Computed values

PW6B95-D3(BJ)//ωB97X-D3(BJ) predicts that the gas-phase oxygen transfer Pt(CH3)2(cod) + N2O → PtO(CH3)2(cod) + N2 (cod: 1,5-cyclooctadiene) (remark: the same calculation in ωB97M-V missed its lab check on transition metals' reaction enthalpies; a species has a lower, rearranged form) has a ΔrH(298 K) of 63.8 kJ mol⁻¹. CCSD(T)//ωB97X-D3(BJ) predicts that the gas-phase conversion of TaF5 to Ta(SiH3)F4 via silylation by SiH4 with release of HF (remark: not checked against measurements) has a ΔrH(298 K) of 174.0 kJ mol⁻¹. PBE0-D3(BJ) predicts that the gas-phase reaction RhCl(PF3)2 → RhCl(PF3) + PF3 (remark: not checked against measurements; spin-orbit coupling is treated only roughly; a ground state's spin is unsure) has a ΔrH(298 K) of 198.8 kJ mol⁻¹ and an entropy of reaction at 298 K and 1 bar of 187 J/(mol K). r2SCAN-D4//PBE0-D3(BJ) gives the gas-phase reaction Ti(OMe)4 + SiH4 → TiH(OMe)3 + SiH3(OMe) (remark: not checked against measurements) a ΔH_rxn at 298 K of 74.1 kJ mol⁻¹. CCSD(T)//PBE0-D3(BJ) predicts that the gas-phase reaction YCl3 + NH3 → YCl2(NH2) + HCl (remark: not checked against measurements) has a ΔH_rxn at 298 K of 107.6 kJ mol⁻¹. RPBE//PBE0-D3(BJ) gives the gas-phase reaction SiH3Br → SiHBr + H2 (remark: not checked against measurements) a ΔrH(298 K) of 168.5 kJ mol⁻¹. r2SCAN+rVV10//PBE0-D3(BJ) gives the gas-phase reaction CH3C(O)CHO → CH3CO + HCO (remark: not checked against measurements) a ΔrH(298 K) of 282.9 kJ mol⁻¹. RPBE//PBE0-D3(BJ) predicts that the gas-phase reaction Al(iPr-amd)I2 → AlHI2 + CH3CH(CH3)NC(CH3)NC(CH3)CH3 (iPr-amd: N,N'-diisopropylacetamidinate) (remark: not checked against measurements) has a ΔrH(298 K) of 234.0 kJ mol⁻¹.